Computed values

When WO3 (phase not stated) is measured, the band gap is 2.8 eV (orthorhombic). r2SCAN+rVV10 predicts that tetragonal tungstic oxide (WO3) (P-421m) has a computed electronic band gap of 1.46 eV.